First-principles data

crystal  symmetry  system  functional  energy of substitution [eV]
LiSrBi  P4/nmm, #129  Cd substitutional on Li, 1 of 8 replaced  DFT (LDA)  1.34